DFT results

When a Ga atom (bonded to 5 O at 1.88 to 2.01 Å) (the higher in coupling of 2 such) in amorphous Ga-Zn mixed oxide with a molar Ga-to-Zn ratio of 5:1 (quenched, defect-free, sample ID 1) is calculated with HSE06 on r²SCAN geometries (remark: such values missed their lab check; a learned potential made the glass), the ⁷¹Ga quadrupolar coupling constant C_Q is 21.8 MHz. When a shorted capacitor of wurtzite Al0.67Sc0.33N (0001) between Ti-ended TiN(111) electrodes (6 cation planes thick, ordered alloy with zigzag chains of the rarer cation, rock-salt TiN strained to fit the film, abrupt single-domain model, at the interface that the polarization points toward) is calculated with r²SCAN+rVV10 (remark: not checked against measurements; the electrode is strained by up to 5.6%), the interfacial separation (outermost film cations to first electrode plane) is 2.60 Å, the rumpling of the electrode's first atomic plane is 0.21 Å, the net charge of the nearer electrode half by Bader partitioning, normalised to interface area is -0.01 e/nm², the average net charge on the film's outermost nitrogen atoms from Bader analysis is -2.23 e and the largest outward offset of the film's N from its terminal cation layer is -0.52 Å. When Al at the coincidence interface of Cu(111) with Ta-terminated WC-type TaN(0001) (one solute atom per 0.66 nm², matched at 4:3 surface cells, rotated by 30°, TaN strained by -0.6% and -0.6%) is calculated with GGA-PBEsol (remark: the same calculation in r2SCAN missed its lab check; an idealized interface, with no sites tried inside the TaN; the conductor would break within itself first), the Rice-Wang embrittlement energy per solute atom, signed negative for embrittlers and positive for cohesion enhancers, solute ending up on the TaN fracture surface is 0.79 eV. We ran a collision-limit estimate on PBE0-D3(BJ) on the gas-phase reaction CoCl2(py) → CoCl2 + pyridine (py: pyridine) (remark: not checked against measurements) and found that its log10 of the upper limit to the high-pressure-limit rate constant (s⁻¹) at 200 °C is 3.7, its log10 of the upper limit to the high-pressure-limit rate constant (s⁻¹) at 300 °C is 6.1 and its log10 of the upper limit to the high-pressure-limit rate constant (s⁻¹) at 400 °C is 7.8. We ran r²SCAN+rVV10 on a surface Al atom (bonded to 5 O, and to O of the adsorbate; 0.9 Å below the adsorbate-free surface's top heavy atom) beside the adsorbed product of the step OH* + CF3COOH → O2CCF3* + H2O on hydroxylated α-Al₂O₃(0001) termination with 15.3 μ-OH/nm² (surface concentration Γ = 0.73 nm⁻²) (remark: the product may have lower forms) and found that its distance from Al to its nearest bonded O neighbour is 1.80 Å, its length of the longest aluminum–oxygen bond is 1.94 Å and its Al–O(ads) bond length is 1.90 Å. When an O atom (bonded to 3 Hf at 2.06 to 2.25 Å and 1 La at 2.38 Å; bonded to the added La; 4.4 Å into the monoclinic HfO2(010) from the electrode's outer plane) at La on Hf's site (2.8 Å into the monoclinic HfO2(010) from the electrode's outer plane) in a stack of monoclinic HfO₂(010) sandwiched between TiN(001) electrodes is calculated with LAK ΔSCF on r²SCAN geometries (remark: atoms' shifts narrowly missed their lab check; one small model of the interface; the stack has a lower, rebuilt form; the oxide's binding energies are probably too high), the O 1s binding energy relative to the Fermi level, calibrated to one measured line is 531.24 eV. When an interstitial O at the 180° domain wall on (010) in polar orthorhombic (Pca21) HfO2 (wall without tetragonal-mode reversal or polar-layer shift, one q = -2 defect per 53 Å² of wall, located at (0, 0, 0.5) in the non-polar parent cell) is calculated with LDA on r²SCAN+rVV10 geometries (remark: not checked against measurements; the defect partly reverses its neighbours; the defect changes its form as the wall passes; uncorrected for its images' field, which can attract the wall), the abs(ΔE) between the two domains is 0.001 eV. We ran transition-state theory on optB88-vdW//r²SCAN+rVV10 on the reaction Mo(NMe2)4 → C8H23MoN4* + H* (by C-H scission, on the surface's metal atoms; Mo(NMe2)4 = tetrakis(dimethylamido)molybdenum) at a full inhibitor layer of butanethiol (bound by BuSH → C4H9S* + ½ H2; 5.6 per nm²) on bare (100) face of TiN (in-plane cell area 1.78 nm², pressure of the gas 10 Pa) (remark: not checked against measurements; from a constrained structure, not a true saddle; its electronic state is in doubt; the reference layer relaxed to a lower form; with estimated vibrations) and found that its Arrhenius activation energy referenced to the adsorbed state at 250 °C is 6.39 eV, its log k (base 10, k in s⁻¹) for the surface reaction from the adsorbed state at 250 °C is -53.5 and its log10 of the reaction probability at 250 °C is -65.5. We ran r²SCAN ΔSCF on an O atom (neighbours Zn at 2.04 Å (which has 4 O), Zn at 2.04 Å (5 O), In at 2.14 Å (6 O), In at 2.16 Å (6 O)) in amorphous In-Zn oxide (In:Zn = 1:3) (defect-free, quenched sample 3) (remark: not checked against measurements; a learned potential made the glass) and found that its core-electron binding energy shift ΔCEBE of O 1s from the O mean in the defect-free film is -0.15 eV. When an O atom (bonded to 1 In, 1 Ga and 1 Zn; 2.78 Å from the defect) at interstitial H (charge -1; as H on metal; nearest metals Zn at 1.7 Å, In at 1.8 Å, Zn at 2.9 Å, In at 3.2 Å and Ga at 3.3 Å) in a-InGaZnO₄ at a low density of 4.75 g/cm³ is calculated with r²SCAN (remark: such values missed their lab check; a learned potential made the glass; usually not the lowest form at this charge), the ¹⁷O quadrupole coupling C_Q (eQV_zz/h) is 4.87 MHz and the quadrupole asymmetry parameter η is 0.66. We ran LDA on Gd-doped wurtzite AlN with Gd on 8.33% of cation sites (+3% biaxially strained (0001) film, disorder represented by a single Al₄₄Gd₄N₄₈ SQS, concerted polarization flip through the flat-layered hexagonal structure) (remark: not checked against measurements) and found that its transition-state energy for polarization switching, relative to the initial polar state is 190.4 meV per formula unit and its energy of the polarization-reversed state with respect to the starting state, for a fixed dopant arrangement is 0.6 meV per formula unit. When the reaction Ga* + 3 F* + 2 HCOOH(g) → Ga vacancy + GaF(HCOO)2(g) + 2 HF(g) at a top Ga atom (originally bonded to 5 F) on fivefold site on the (011̄2) surface of GaF₃ (2.01 nm² surface cell) is calculated with ωB97M-V//r²SCAN+rVV10 (remark: r2SCAN+rVV10 missed its lab check on which materials etch), the total reaction energy per atom removed is 3.99 eV. When gaseous Ta(GeH3)Cl4 (name: tetrachloro(germyl)tantalum) is calculated with ωB97M-V without VV10//ωB97X-D3(BJ), the permanent dipole moment (PDM) is 0.27 D. We ran HSE06 ΔSCF on a Hf atom (bonded to 5 O at 1.99 to 2.25 Å; 2.0 Å from the defect's centre; 2.7 Å into the amorphous HfO2 from the interface) at an O vacancy (charge 0; 4.2 Å into the amorphous HfO2 from the interface) in a stack of HfO₂/Si(001) interface (remark: atoms' shifts narrowly missed their lab check; one small model of the interface; the frozen core made Hf's shifts 21% too large in test molecules) and found that its Hf 4f core-level shift relative to the same atom in the defect-free structure is -0.71 eV. We ran scalar-relativistic PBE0 on a free pair of neutral lanthanum and iridium atoms (lowest state identified, spin-unrestricted SCF) (remark: unlike r2SCAN's) and found that its excess of α over β electrons at an interatomic distance of 0.6 Å is 2. When a free pair of neutral germanium and arsenic atoms (lowest electronic state found, interaction energy divided by the bare nuclear Coulomb repulsion) is calculated with scalar-relativistic r²SCAN (remark: not checked against measurements), the screening function χ at an internuclear separation of 1.2 Å is 0.00335, the screening function χ at an internuclear separation of 1.3 Å is 0.00225, the screening function χ at an internuclear separation of 1.4 Å is 0.00144, the screening function χ at an internuclear separation of 1.5 Å is 0.000838, the screening function χ at an internuclear separation of 1.6 Å is 0.000401 and the screening function χ at an internuclear separation of 1.8 Å is -0.000131. We ran HSE06 on oxygen vacancy in amorphous Ga–Zn–O (Ga:Zn = 1:1) (site-averaged (6 sites), O site coordinated by 1 Ga + 2 Zn, E_F = E_CBM, reference ½O₂) (remark: a learned potential made the glass; not checked against measurements) and found that its defect formation energy E^f[X^q] for q = 0 is 3.44 eV. We ran harmonic transition-state theory on r²SCAN+rVV10//rev-vdW-DF2 on the surface reaction CCHOH_ads → CCHO_ads + H_ads on single-crystal Ru(0001) (remark: the same calculation in rev-vdW-DF2 missed its lab check on barriers) and found that its log10 of the rate constant of the forward reaction in s⁻¹ at 200 °C is 6.7, its log10 of the rate constant of the forward reaction in s⁻¹ at 300 °C is 7.8, its log10 of the rate constant of the forward reaction in s⁻¹ at 400 °C is 8.7 and its log10(k_rev/s⁻¹) at 300 °C, per site at unit coverages is 4.9. When the Mo-substituted Σ5 (310)[001] STGB (Ni site) of CsCl-type NiAl (3.86 solute atoms/nm²) is calculated with r²SCAN + Landauer transport (remark: this method missed its lab check on pure metals' clean boundaries; may not be converged), the RA_doped − RA_clean is 0.241 fΩ m², the resistance-area product is 0.815 fΩ m², the average reflection probability R is 44.9 % and the area-normalised Landauer conductance, G/A is 0.5511 ×10¹⁵ S/m². When hexafluoroacetylacetone (enol) adsorbed on α-cristobalite SiO2(101) with 2.4 OSiMe3 and 2.4 OH per nm² (coverage 0.61 per nm², reacted: C6H5O2F6 (with CH3 from the surface, on Si), 1 O-H bond opened and 1 O-H bond formed) is calculated with rev-vdW-DF2//r²SCAN+rVV10 (remark: not checked against measurements; one of several forms of this termination; other products may be lower), the reactive chemisorption energy, gas-phase reference (negative = exothermic) is -1.47 eV. We ran B3LYP-D4/C-PCM with no outer waters on [Hf(C₂H₄NO₂)(OH)₄]⁻ in aqueous solution (distorted octahedral, singlet, ligand bound by 1 amine N and 1 carboxyl O; ligand, in any protonation state: glycinate) and found that its r(Hf–O_carboxyl) is 2.223 Å, its distance from the Hf center to the coordinated amine nitrogen is 2.428 Å, its shortest bond distance r(Hf–OH) is 2.039 Å and its longest Hf–OH bond is 2.065 Å. When zinc blende AlN with Ca on 4.17% of the cation sites and Hf on 4.17% of the cation sites (stress-free, one quasi-random Al44Ca2Hf2N48 cell) is calculated with r²SCAN+rVV10, the effective coordination number (ECN) of N is 3.9 and the mean bond length of nitrogen atoms is 1.904 Å. We ran r²SCAN with HSE06 band edges on a Se substitutional on O in MgO (remark: the host's gap may be too narrow) and found that its (2+/+) CTL above the VBM is 0.65 eV, its (2+/+) CTL below the CBM is 5.89 eV, its (+/0) CTL above the VBM is 1.30 eV and its (+/0) CTL below the CBM is 5.24 eV. We ran r²SCAN+rVV10 on a free-standing (110) film of 8 cation layers cut from monoclinic (P21/c) Hf0.5Zr0.5O2 (Hf and Zr in alternate planes, with 1 × (O replaced by NH) on each face per 38 Å² cell) (remark: not checked against measurements; sensitive to the arrangement of H) and found that its average bond length of NH bonded to 3 cations on the surface with the lower vacuum level is 2.22 Å, its average Bader charge q(NH) at sites with 3 nearest-neighbour cations on the face of lower vacuum level is -1.20 e, its mean bond distance from O to its 2 nearest-neighbor cations at the surface where the vacuum level is lower is 1.99 Å, its average Bader charge of O bonded to 2 cations at the surface with the lower vacuum level is -1.25 e, its mean bond distance from O to its 3 nearest-neighbor cations at the surface where the vacuum level is lower is 2.10 Å and its average Bader charge of O bonded to 3 cations at the surface with the lower vacuum level is -1.32 e.